Relaxed structures from a DFT study of an As dangling bond (backed by two Ga and one In) near the interface of Al2O3 on In0.5Ga0.5As(110)

They can include metastable forms and reference structures, such as a clean host or a free molecule. Learned potentials proposed many of the starting structures, and made any amorphous part.

A reaction's end (Al60As54Ga30H5In24O91, net moment 1 μB), relaxed in r2SCAN:
264
Lattice="11.849 0 0 0 12.4576 0 0.4713 -0.3127 30.4117" pbc="T T T"
As 1.657 4.151 0.111
As 1.61 8.26 0.158
As 7.34 8.265 0.153
As 1.636 0.017 0.284
As 7.802 4.148 0.425
Ga 3.083 6.227 0.461
Ga 9.051 1.903 0.641
Ga 8.877 6.458 0.645
Ga 8.917 10.023 0.719
Ga 2.78 2.131 0.826
Ga 2.729 10.325 0.766
As 7.712 12.285 0.788
H 8.524 12.296 2.067
In 0.213 4.157 2.318
In 6.037 8.244 2.436
In 0.259 8.252 2.41
In 6.097 4.201 2.473
As 10.427 6.228 2.529
In 0.154 12.388 2.458
As 10.476 2.06 2.61
As 4.446 2.152 2.606
As 4.414 6.2 2.558
As 4.388 10.294 2.569
As 10.431 10.272 2.624
In 5.83 -0.026 2.674
As 1.674 4.163 4.545
As 7.617 8.287 4.549
As 1.71 -0.015 4.588
As 7.589 -0.008 4.647
Ga 8.986 2.067 4.625
As 7.65 4.155 4.585
Ga 3.103 6.202 4.632
Ga 9.022 6.233 4.594
As 1.723 8.268 4.59
Ga 8.977 10.361 4.636
Ga 3.041 2.099 4.666
Ga 3.052 10.355 4.651
In 11.944 4.154 6.64
In 6.033 8.296 6.646
In 11.942 8.312 6.641
In 11.95 0.01 6.658
As 4.418 2.089 6.726
As 10.345 2.076 6.698
In 6.038 4.153 6.663
As 4.435 6.22 6.699
As 10.355 6.234 6.667
As 4.445 10.383 6.681
As 10.345 10.393 6.687
In 6.024 0.018 6.751
As 1.686 0.021 8.745
As 1.671 4.172 8.748
As 7.626 4.17 8.746
Ga 3.041 6.248 8.739
Ga 8.988 6.248 8.729
As 1.682 8.33 8.726
As 7.626 8.321 8.73
Ga 3.053 10.402 8.72
As 7.621 0.032 8.82
Ga 3.04 2.106 8.795
Ga 8.989 2.101 8.784
Ga 8.978 10.408 8.75
As 4.449 10.42 10.746
In 11.934 0.042 10.824
In 6.017 4.177 10.817
As 4.415 6.251 10.784
As 10.366 6.258 10.783
In 6.014 8.323 10.8
In 11.943 8.359 10.817
As 10.324 10.423 10.814
In 6.005 0.062 10.894
As 4.396 2.119 10.881
As 10.331 2.115 10.878
In 11.953 4.169 10.861
Ga 3.043 6.284 12.829
Ga 8.973 6.263 12.815
Ga 3.12 10.445 12.803
Ga 8.893 10.434 12.834
As 1.721 0.035 12.878
Ga 8.932 2.118 12.95
As 7.575 4.204 12.919
As 7.578 8.319 12.9
As 1.72 8.386 12.865
As 7.562 0.069 13.003
Ga 3.079 2.12 13.002
As 1.702 4.196 12.951
In 11.848 0.014 14.835
As 10.428 6.328 14.822
As 4.528 10.561 14.813
As 4.306 6.292 14.922
In 5.895 8.368 14.939
In 11.959 8.466 14.94
As 10.248 10.418 14.854
As 10.386 2.162 15.016
In 5.94 4.248 15.024
As 4.418 2.127 15.141
In 11.985 4.205 15.064
In 6.219 0.15 15.301
Ga 8.66 6.291 16.474
Ga 2.61 6.472 16.718
Ga 3.032 10.392 16.717
As 7.839 4.089 16.789
As 1.586 -0.029 16.923
Ga 8.901 10.373 16.919
Ga 2.785 2.088 17.046
As 7.439 8.299 17.083
As 1.42 8.54 17.149
As 1.454 4.307 17.331
Ga 9.853 1.577 17.393
As 7.807 0.108 17.475
H 4.036 10.537 17.931
O 3.626 6.57 18.336
O 10.312 9.973 18.259
O 10.896 2.753 18.53
O 3.404 1.447 18.906
O 10.532 0.438 19.006
H 7.934 2.455 19.071
O 5.116 4.005 19.163
Al 11.365 4.384 19.233
O 9.823 5.168 19.169
Al 11.01 11.278 19.205
Al 2.144 0.108 19.295
H 8.759 3.8 19.337
Al 3.922 5.22 19.418
Al 3.857 7.78 19.597
Al 7.037 8.408 19.614
O 5.145 8.976 19.574
O 8.088 3.154 19.735
O 8.77 7.603 19.744
Al 9.747 9.051 19.691
O 8.065 9.826 19.696
O 0.816 11.121 19.706
Al 11.228 1.754 20.038
Al 4.084 2.64 20.036
O 6.272 11.485 20.095
O 2.846 4.05 20.228
O 1.139 1.273 20.326
O 3.209 11.219 20.253
Al 6.431 3.881 20.405
O 0.71 5.624 20.443
Al 8.952 6.031 20.36
O 2.288 8.3 20.354
Al 4.856 10.542 20.369
O 5.842 2.185 20.506
Al 1.889 10.049 20.536
O 7.296 5.459 20.613
O 4.529 6.461 20.556
O 11.281 8.478 20.655
Al 6.283 0.579 20.821
O 10.094 10.698 20.753
Al 8.103 11.138 20.793
O 11.087 3.479 20.859
Al 0.786 7.327 20.919
O 8.027 0.459 21.141
O 6.716 7.923 21.384
Al 1.713 4.536 21.507
Al 5.961 6.255 21.608
O 10.661 1.072 21.693
O 3.546 2.084 21.71
Al 1.876 1.708 21.856
O 5.496 4.401 21.928
O 9.824 5.899 21.953
Al 11.177 9.891 21.98
O 5.201 0.301 22.122
O 4.973 10.102 22.136
Al 9.009 1.359 22.242
O 1.189 9.908 22.156
Al 10.246 4.152 22.277
O 7.773 10.426 22.419
O 1.201 3.141 22.586
Al 6.469 9.194 22.567
O 8.78 3.092 22.651
O 2.661 5.385 22.724
O 0.588 7.029 22.731
O 1.418 0.426 23.014
Al 4.827 1.907 23.007
Al 11.466 0.355 23.093
Al 10.653 7.094 23.059
O 5.227 6.531 23.183
O 10.421 8.82 23.184
Al 4.376 4.948 23.333
O 11.033 11.173 23.314
Al 4.751 11.514 23.291
O 8.949 0.383 23.729
Al 1.967 9.596 23.725
O 11.165 4.347 23.76
O 2.908 8.121 23.836
O 6.465 1.897 23.889
Al 1.995 6.55 23.931
Al 7.966 11.331 23.976
Al 7.598 3.248 24.125
O 4.285 3.35 24.072
O 4.104 0.677 24.216
O 6.153 8.674 24.2
O 3.207 10.826 24.166
O 6.264 11.615 24.22
Al 0.492 2.944 24.341
O 11.185 1.516 24.384
Al 4.546 7.584 24.415
Al 2.355 0.506 24.536
Al 10.718 9.97 24.612
O 6.913 4.694 24.676
O 10.159 6.68 24.682
O 3.622 5.97 24.928
O 0.699 9.61 24.922
O 2.072 2.175 25.015
O 8.865 10.204 24.975
Al 9.509 1.233 25.246
Al 6.006 0.612 25.285
Al 11.254 5.282 25.308
O 8.82 2.87 25.373
O 0.933 6.338 25.411
Al 3.711 2.732 25.609
O 12.102 3.782 25.906
Al 6.564 8.46 25.918
O 7.729 0.411 25.973
Al 3.327 10.964 26.006
O 7.535 6.961 26.093
O 4.831 8.126 26.143
O 2.05 12.185 26.078
Al 9.284 6.98 26.2
Al 6.855 5.264 26.303
O 4.935 11.408 26.333
O 5.054 1.765 26.367
O 10.779 10.268 26.383
Al 3.795 5.559 26.66
O 3.009 3.936 26.769
O 10.199 5.586 26.798
O 2.524 9.645 26.849
Al 0.66 9.896 26.782
Al 8.99 10.049 26.804
O 10.094 1.37 26.898
O 7.143 9.769 26.947
O 5.385 5.389 27.113
Al 8.993 3.009 27.174
Al 1.197 6.774 27.157
Al 1.343 3.62 27.302
O 9.456 8.325 27.319
O 7.741 4.268 27.497
O 2.913 6.909 27.456
Al 3.75 8.509 27.54
O 12.153 8.226 27.593
Al 7.931 0.295 27.739
Al 5.766 10.683 27.716
Al 1.769 0.262 27.868
O 0.958 1.92 27.852
O 0.749 5.235 27.972
O 0.502 11.399 27.983
O 9.085 11.421 27.992
Al 4.984 1.166 28.106
O 3.416 0.509 28.245
O 6.296 -0.172 28.319
Al 11.098 1.806 28.259
O 8.036 1.949 28.284
O 10.411 3.454 28.348
Al 10.867 5.158 28.384
O 4.742 9.535 28.511
Al 10.68 8.213 28.644
Al 10.73 11.438 28.802
Al 6.946 3.286 28.86
O 5.429 2.527 29.065
O 10.517 6.565 29.374
O 10.699 0.664 29.52
O 10.589 9.773 29.51
H 4.636 5.929 29.736

A reaction's end (Al60As54Ga30H5In24O91, net moment 1 μB), relaxed in r2SCAN:
264
Lattice="11.849 0 0 0 12.4576 0 0.4713 -0.3127 30.4117" pbc="T T T"
As 1.658 4.122 0.136
As 1.631 8.222 0.182
As 7.36 8.261 0.172
As 1.641 12.426 0.293
As 7.813 4.129 0.426
Ga 3.097 6.182 0.496
Ga 9.083 1.898 0.61
Ga 8.895 6.452 0.648
Ga 8.934 10.041 0.709
Ga 2.77 2.088 0.841
Ga 2.74 10.291 0.799
As 7.73 12.285 0.779
H 8.526 12.298 2.069
In 0.228 4.115 2.342
In 0.275 8.21 2.426
In 6.122 4.15 2.493
As 10.441 6.186 2.546
In 6.064 8.198 2.459
In 0.184 12.346 2.479
As 10.492 2.015 2.609
As 4.459 2.105 2.614
As 4.441 6.151 2.59
As 4.412 10.244 2.596
As 10.45 10.236 2.627
In 5.848 12.387 2.679
Ga 9.013 1.998 4.634
As 1.697 4.101 4.57
As 7.675 4.086 4.611
Ga 9.045 6.167 4.623
As 1.746 8.202 4.611
As 7.642 8.221 4.579
Ga 9.003 10.295 4.644
As 1.736 12.38 4.617
Ga 3.068 2.037 4.683
Ga 3.131 6.137 4.662
Ga 3.077 10.29 4.678
As 7.611 12.382 4.656
As 4.447 2.008 6.749
As 10.373 1.99 6.717
In 0.121 4.071 6.665
In 6.072 4.069 6.697
As 4.464 6.134 6.734
As 10.376 6.147 6.713
In 0.121 8.223 6.663
In 6.064 8.21 6.681
As 4.471 10.295 6.715
As 10.375 10.306 6.701
In 0.13 12.381 6.686
In 6.049 -0.068 6.76
As 1.719 -0.084 8.776
As 7.655 -0.079 8.828
Ga 3.07 2.004 8.816
Ga 9.023 1.992 8.808
As 1.694 4.069 8.779
As 7.659 4.061 8.791
Ga 3.071 6.142 8.774
Ga 9.02 6.142 8.793
As 1.708 8.222 8.754
As 7.659 8.216 8.772
Ga 3.083 10.292 8.756
Ga 9.016 10.3 8.767
As 4.455 6.123 10.821
In 6.055 8.194 10.847
In 11.973 8.214 10.846
As 4.479 10.282 10.79
As 10.366 10.296 10.834
In 6.034 -0.07 10.891
In 11.979 -0.087 10.861
As 4.43 1.991 10.903
As 10.367 1.984 10.91
In 6.05 4.05 10.862
In 11.976 4.056 10.89
As 10.375 6.132 10.881
Ga 3.142 10.266 12.844
Ga 8.925 10.3 12.842
As 1.769 -0.123 12.919
Ga 3.126 6.124 12.889
As 1.758 8.2 12.894
As 7.582 -0.068 13.01
Ga 3.104 1.984 13.013
Ga 8.965 1.987 12.978
As 1.745 4.056 12.966
As 7.613 4.068 12.974
Ga 9.002 6.13 12.953
As 7.617 8.19 12.955
As 10.311 10.236 14.834
In 11.971 8.233 14.942
As 4.494 10.28 14.893
In 11.901 12.294 14.883
As 10.465 1.979 14.998
As 4.415 6.119 14.993
As 10.422 6.12 14.996
In 6.054 4.04 15.095
In 12.056 4.069 15.09
In 6.033 8.173 15.062
In 6.047 -0.073 15.192
As 4.419 2.008 15.169
Ga 2.69 6.389 16.754
Ga 2.946 10.236 16.776
Ga 8.948 10.137 16.869
As 1.618 -0.104 16.959
As 7.954 3.839 16.978
As 7.894 -0.085 17.107
Ga 2.803 2.041 17.087
Ga 9.078 6.025 17.064
As 7.58 8.049 17.214
As 1.36 8.376 17.172
As 1.527 4.251 17.346
Ga 9.71 1.862 17.361
H 3.907 10.273 18.015
H 7.062 4.024 18.173
O 10.312 10.064 18.282
O 3.724 6.569 18.352
O 10.871 2.931 18.48
O 3.379 1.5 18.93
O 10.036 5.639 18.864
O 10.403 0.587 18.953
Al 11.003 11.449 19.125
Al 11.407 4.543 19.191
Al 2.111 0.161 19.339
O 5.243 3.964 19.285
Al 4.095 5.248 19.452
H 8.189 2.4 19.579
Al 3.927 7.815 19.605
O 5.206 9.024 19.566
O 5.873 11.81 19.578
Al 7.067 8.545 19.68
Al 9.798 9.171 19.732
O 0.764 11.201 19.724
O 8.803 7.765 19.837
O 8.026 10.025 19.82
Al 11.118 1.922 19.981
Al 4.066 2.672 20.09
O 2.941 4.143 20.237
Al 4.822 10.648 20.239
O 3.14 11.261 20.239
O 1.022 1.375 20.256
Al 9.019 6.12 20.251
O 2.33 8.347 20.328
O 8.182 2.842 20.439
O 0.77 5.69 20.399
O 7.39 5.497 20.516
Al 1.855 10.084 20.498
Al 6.569 3.848 20.591
O 4.645 6.515 20.563
O 11.345 8.585 20.648
Al 6.167 0.552 20.726
O 10.952 3.688 20.781
O 10.176 10.802 20.776
O 5.724 2.237 20.851
Al 0.821 7.389 20.89
Al 8.409 11.163 21.043
O 7.886 0.369 21.131
O 6.8 7.994 21.427
Al 1.797 4.64 21.498
O 10.488 1.276 21.598
Al 6.074 6.332 21.619
O 3.399 2.057 21.677
Al 1.721 1.782 21.81
O 9.855 6.026 21.867
O 5.094 0.242 22.04
Al 8.765 1.68 21.96
O 5.72 4.533 22.05
Al 11.254 9.981 22.005
O 5.052 10.152 22.021
O 1.223 9.966 22.15
Al 10.181 4.283 22.274
O 1.132 3.272 22.502
Al 6.521 9.286 22.583
O 7.853 10.489 22.555
O 2.743 5.455 22.729
O 0.616 7.089 22.701
O 8.714 3.314 22.784
Al 4.799 1.9 22.851
O 1.229 0.544 22.979
Al 11.203 0.514 23.038
Al 10.675 7.184 23.024
O 5.265 6.656 23.167
O 10.454 8.911 23.175
Al 4.713 11.498 23.222
O 11.005 11.281 23.296
Al 4.536 5.027 23.429
O 8.948 0.576 23.589
O 11.155 4.494 23.719
Al 1.962 9.625 23.719
O 6.407 1.933 23.816
O 2.91 8.163 23.849
O 4.241 3.366 23.946
Al 2.029 6.589 23.912
Al 7.434 3.36 24.132
O 3.221 10.826 24.114
Al 7.945 11.554 24.079
O 4.035 0.729 24.156
O 6.143 8.781 24.208
O 6.201 11.669 24.163
O 11.109 1.709 24.326
Al 0.457 3.072 24.268
Al 2.265 0.614 24.438
Al 4.563 7.671 24.403
O 10.138 6.773 24.646
Al 10.698 10.082 24.607
O 6.588 4.707 24.777
O 2.016 2.277 24.947
O 3.7 6.019 24.942
O 0.684 9.698 24.902
O 8.876 10.361 24.994
Al 9.458 1.44 25.124
Al 5.88 0.657 25.208
Al 11.248 5.389 25.274
O 8.671 3.013 25.385
O 0.948 6.411 25.387
Al 3.682 2.792 25.497
O 7.681 0.419 25.835
O 12.075 3.878 25.853
Al 6.553 8.535 25.914
Al 3.302 11.048 25.934
O 2.02 -0.189 25.986
O 7.509 7.012 26.06
O 4.824 8.208 26.135
Al 9.26 7.048 26.17
O 5.002 1.837 26.311
O 4.903 11.498 26.294
Al 6.767 5.356 26.383
O 10.778 10.3 26.399
O 3.011 3.996 26.703
Al 3.8 5.626 26.684
O 10.021 1.471 26.809
O 10.199 5.672 26.768
O 2.516 9.734 26.816
Al 0.657 9.95 26.762
Al 8.981 10.117 26.797
O 7.129 9.844 26.938
Al 1.193 6.83 27.142
Al 8.931 3.109 27.159
Al 1.336 3.68 27.214
O 5.353 5.548 27.276
O 9.424 8.381 27.304
O 2.899 6.989 27.441
O 7.705 4.374 27.54
Al 3.737 8.592 27.515
Al 7.906 0.367 27.622
O 12.149 8.28 27.583
Al 5.737 10.767 27.678
Al 1.742 0.347 27.756
O 0.918 1.992 27.771
O 0.753 5.275 27.944
O 0.498 11.485 27.942
O 9.067 11.511 27.95
Al 4.941 1.241 28.052
O 6.277 -0.084 28.247
O 3.368 0.581 28.211
Al 11.051 1.876 28.168
O 7.973 2.01 28.207
O 10.372 3.523 28.305
Al 10.866 5.215 28.348
O 4.722 9.622 28.489
Al 10.663 8.263 28.617
Al 10.717 11.5 28.751
Al 6.91 3.334 28.864
O 5.386 2.586 29.033
O 10.681 0.739 29.45
O 10.519 6.611 29.355
O 10.573 9.834 29.472
H 4.66 5.883 29.79

A reaction's end (Al60As54Ga30H5In24O91, net moment 1 μB), relaxed in r2SCAN:
264
Lattice="11.849 0 0 0 12.4576 0 0.4713 -0.3127 30.4117" pbc="T T T"
As 1.673 4.136 0.127
As 1.64 8.232 0.172
As 7.358 8.265 0.177
As 1.654 12.447 0.288
As 7.812 4.145 0.43
Ga 3.113 6.198 0.477
Ga 9.07 1.905 0.643
Ga 8.893 6.457 0.66
Ga 8.936 10.031 0.726
Ga 2.793 2.107 0.834
Ga 2.754 10.301 0.777
As 7.73 12.283 0.797
H 8.543 12.298 2.075
In 0.242 4.132 2.337
In 0.29 8.222 2.423
In 6.133 4.171 2.507
As 10.452 6.2 2.547
In 6.066 8.218 2.463
In 0.191 12.365 2.474
As 10.501 2.035 2.618
As 4.474 2.123 2.613
As 4.448 6.168 2.578
As 10.465 10.248 2.627
As 4.415 10.264 2.586
In 5.856 12.402 2.694
Ga 9.026 2.022 4.644
As 1.712 4.121 4.564
As 7.685 4.109 4.629
Ga 9.061 6.187 4.627
As 1.76 8.22 4.608
As 7.66 8.244 4.569
Ga 9.021 10.317 4.644
As 1.75 12.405 4.608
Ga 3.085 2.06 4.682
Ga 3.144 6.156 4.655
Ga 3.087 10.311 4.671
As 7.628 12.404 4.661
In 0.152 -0.043 6.682
As 4.47 2.036 6.745
As 10.389 2.02 6.718
In 0.142 4.096 6.662
In 6.094 4.098 6.732
As 4.483 6.161 6.728
As 10.396 6.17 6.714
In 0.141 8.245 6.666
In 6.08 8.237 6.666
As 4.487 10.322 6.702
As 10.403 10.334 6.69
In 6.069 -0.043 6.766
As 7.694 8.248 8.739
Ga 3.102 10.326 8.747
As 1.745 -0.045 8.768
As 7.68 -0.045 8.826
Ga 3.101 2.042 8.816
Ga 9.045 2.028 8.811
As 1.722 4.101 8.771
As 7.677 4.096 8.839
Ga 3.1 6.17 8.775
Ga 9.047 6.17 8.799
As 1.733 8.249 8.755
Ga 9.042 10.337 8.75
As 4.491 6.16 10.823
In 6.085 8.231 10.799
In 11.997 8.256 10.849
As 4.514 10.32 10.764
As 10.393 10.338 10.81
In 6.066 -0.032 10.896
In 12 -0.039 10.851
As 4.478 2.037 10.898
As 10.386 2.034 10.904
In 12.01 4.09 10.885
As 10.403 6.164 10.889
In 6.099 4.095 10.951
Ga 3.202 10.32 12.831
Ga 8.948 10.363 12.812
As 1.829 -0.077 12.876
As 1.803 4.093 12.943
Ga 3.139 6.18 12.876
As 7.653 8.234 12.895
As 1.79 8.262 12.889
As 7.611 -0.013 13.006
Ga 3.162 2.018 13.006
Ga 9.008 2.023 12.988
Ga 9.029 6.171 12.965
As 7.632 4.111 13.121
In 11.961 -0.108 14.821
As 10.361 10.313 14.775
In 12.001 8.319 14.939
As 4.588 10.405 14.859
As 10.524 2.022 14.959
In 0.242 4.089 15.034
As 4.359 6.208 15.022
As 10.485 6.158 14.984
In 6.016 8.231 14.959
As 4.452 1.996 15.179
In 5.932 4.122 15.219
In 6.249 0.001 15.294
Ga 3.057 10.339 16.748
Ga 2.6 6.474 16.764
Ga 9.034 10.37 16.827
As 1.631 -0.078 16.933
As 7.852 8.14 16.852
As 7.98 3.779 16.973
Ga 9.1 5.979 17.028
Ga 2.812 2.047 17.068
As 1.393 8.532 17.161
Ga 9.703 1.667 17.276
As 1.482 4.262 17.333
As 7.838 -0.019 17.42
H 4.043 10.483 17.965
O 10.32 10.013 18.259
O 3.557 6.636 18.393
O 10.711 2.865 18.494
H 6.45 7.172 18.693
O 3.388 1.482 18.924
O 7.705 3.517 18.924
O 9.954 5.548 18.883
O 10.509 0.508 18.955
O 5.012 4.075 19.091
Al 11.353 4.474 19.138
H 8.637 3.416 19.175
Al 10.959 11.349 19.204
Al 2.095 0.161 19.308
Al 3.863 5.297 19.468
Al 3.851 7.847 19.642
O 5.082 9.076 19.646
O 7.949 9.824 19.622
Al 6.956 8.342 19.695
Al 9.677 9.114 19.675
O 0.754 11.2 19.748
O 8.747 7.663 19.847
Al 11.15 1.833 19.969
Al 4.05 2.713 20.032
O 6.219 11.58 20.058
Al 6.398 3.968 20.227
O 2.792 4.103 20.236
O 1.08 1.384 20.268
Al 8.973 6.054 20.294
O 3.153 11.303 20.263
O 0.667 5.688 20.4
O 2.251 8.368 20.355
Al 4.807 10.642 20.38
O 5.841 2.286 20.474
Al 1.846 10.111 20.54
O 4.48 6.518 20.616
O 11.252 8.554 20.636
O 7.363 5.419 20.695
O 9.999 10.739 20.72
Al 8.005 11.166 20.707
Al 6.274 0.678 20.778
O 10.921 3.603 20.757
Al 0.748 7.396 20.89
O 8.014 0.511 21.081
Al 1.651 4.611 21.486
O 6.674 7.934 21.466
Al 5.953 6.262 21.633
O 10.637 1.156 21.657
O 3.507 2.137 21.694
Al 1.827 1.784 21.807
O 5.412 4.446 21.851
O 9.841 5.938 21.884
Al 11.126 9.944 21.946
O 5.212 0.391 22.099
O 4.932 10.197 22.145
Al 8.98 1.381 22.215
O 1.141 9.966 22.153
Al 10.191 4.201 22.26
O 7.707 10.48 22.369
O 1.106 3.204 22.522
O 8.738 3.121 22.595
Al 6.405 9.251 22.573
O 2.597 5.435 22.713
O 0.551 7.08 22.704
Al 11.441 0.408 23.047
O 1.385 0.488 22.957
Al 4.809 1.985 22.975
Al 10.615 7.15 23.019
O 5.209 6.534 23.218
O 10.384 8.875 23.164
Al 4.307 4.989 23.274
O 10.986 11.232 23.275
Al 4.729 11.611 23.279
O 8.905 0.425 23.703
O 11.104 4.38 23.741
Al 1.932 9.657 23.706
O 2.876 8.183 23.82
O 6.443 1.97 23.879
Al 1.949 6.612 23.923
Al 7.93 11.367 23.923
Al 7.596 3.301 24.092
O 4.262 3.413 24.05
O 3.147 10.919 24.14
O 4.077 0.749 24.177
O 6.087 8.736 24.205
O 6.242 11.69 24.215
Al 0.443 2.984 24.309
O 11.149 1.549 24.353
Al 4.502 7.614 24.413
Al 2.329 0.539 24.484
O 6.962 4.761 24.645
O 10.106 6.717 24.638
Al 10.684 10.029 24.585
O 3.537 6.028 24.915
O 0.662 9.672 24.904
O 8.828 10.261 24.947
O 2.036 2.22 24.954
Al 9.479 1.263 25.227
Al 6.018 0.706 25.253
O 8.809 2.908 25.343
Al 11.208 5.329 25.277
O 0.874 6.396 25.395
Al 3.673 2.77 25.573
O 12.066 3.829 25.871
Al 6.516 8.5 25.915
O 2.019 -0.207 26.049
O 7.713 0.483 25.967
Al 3.279 11.009 25.984
O 7.495 7.009 26.087
O 4.79 8.145 26.147
Al 9.245 7.027 26.165
O 5.019 1.805 26.342
Al 6.834 5.3 26.276
O 4.885 11.416 26.321
O 10.74 10.316 26.361
Al 3.75 5.597 26.633
O 2.97 3.968 26.739
O 10.167 5.64 26.772
O 2.483 9.687 26.831
Al 0.62 9.936 26.764
Al 8.951 10.094 26.779
O 10.076 1.406 26.875
O 7.108 9.81 26.936
Al 8.964 3.04 27.148
O 5.345 5.4 27.05
Al 1.158 6.811 27.143
Al 1.303 3.66 27.264
O 9.424 8.369 27.291
O 7.711 4.298 27.482
O 2.873 6.942 27.451
Al 3.707 8.549 27.531
O 12.12 8.268 27.583
Al 7.896 0.332 27.731
Al 5.721 10.717 27.703
Al 1.736 0.314 27.823
O 0.924 1.968 27.829
O 0.718 5.264 27.954
O 0.472 11.449 27.961
O 9.053 11.459 27.979
Al 4.948 1.209 28.082
O 3.374 0.566 28.234
Al 11.066 1.847 28.24
O 6.257 -0.133 28.296
O 8.025 1.982 28.279
O 10.38 3.495 28.319
Al 10.833 5.198 28.355
O 4.705 9.564 28.509
Al 10.639 8.246 28.623
Al 10.701 11.474 28.784
Al 6.935 3.314 28.856
O 5.415 2.559 29.046
O 10.496 6.597 29.358
O 10.682 0.702 29.506
O 10.57 9.806 29.492
H 4.669 5.896 29.754
